Si(100)-(2×1):H with one H on each dimer atom, etch step (*Si)2(*SiH)SiH + H2O(g) → (*Si)(*SiH)SiH(OH) + *SiH (H2O breaking the Si-Si back bond), lateral cell area of 1.18 nm²
functional: r2SCAN+rVV10
change in zero-point energy from the adsorbed state to the transition state: -0.06 eV
ΔZPE‡ (separated reactants → TS): -0.01 eV
ZPE contribution to the adsorption energy of the unreacted adsorbed state: 0.05 eV
zero-point energy correction to the reaction energy, from separated reactants to product: 0.01 eV

α-cristobalite SiO2(101) slab terminated by 4.9 single Si–OH groups per nm² of surface, etch step (*O)3Si(CH3) + H(g) → (*O)3Si(CH2•) + H2(g) (H• taking H), periodic slab with a lateral area of 1.63 nm²
functional: r2SCAN+rVV10
vibrational zero-point correction to ΔE‡ with respect to the pre-reaction adsorption complex: -0.08 eV
zero-point correction to the barrier measured from the separated reactants: -0.05 eV
ZPE(adsorbed reactant state) − ZPE(separated reactants): 0.03 eV
ZPE contribution to the overall reaction energy (reactants and products both separated): -0.10 eV

H-terminated Ge(100)-(2×1) (one H per dimer atom), etch step (*Ge)2(*GeH)GeF + HF(g) + HF(g) → (*Ge)2GeF2 + *GeH2 + HF(g) (HF breaking the Ge-Ge dimer bond, with a second HF as the proton's relay), periodic slab with a lateral area of 1.28 nm²
functional: r2SCAN+rVV10
vibrational zero-point correction to ΔE‡ with respect to the pre-reaction adsorption complex: -0.08 eV
zero-point correction to the barrier measured from the separated reactants: 0.07 eV
zero-point contribution to the pre-reaction co-adsorption energy of the two molecules: 0.15 eV
ZPE contribution to the overall reaction energy (reactants and products both separated): 0.01 eV

β-Si3N4 (0001) slab with 6.0 surface NH2 and 6.0 surface NH per square nanometer, etch step (*N)2(*NH)SiF + H2O(g) → (*N)(*NH)SiF(OH) + *NH (H2O breaking the Si-N back bond (to *N)), lateral cell area of 1.50 nm²
functional: r2SCAN+rVV10
change in zero-point energy from the adsorbed state to the transition state: -0.06 eV
ΔZPE‡ (separated reactants → TS): 0.01 eV
ZPE contribution to the adsorption energy of the unreacted adsorbed state: 0.07 eV
zero-point energy correction to the reaction energy, from separated reactants to product: 0.10 eV

2×1-reconstructed Si0.5Ge0.5(100) surface, one F per dimer atom, etch step F(g) → F (on its neighbour Ge), with none of the surface's bonds parted (the first reaction of F• near the Ge-Ge back bond of (*Ge)GeF3; once the site has reacted with 2 F2), lateral cell area of 1.22 nm²
functional: r2SCAN+rVV10
remark: its electronic state is in doubt; one random arrangement of the alloy; the etchant has already bound at the start; the saddle may be that of another motion
zero-point energy correction to the activation barrier, measured from the initial state of the path: -0.03 eV
ΔZPE‡ (separated reactants → TS): 0.02 eV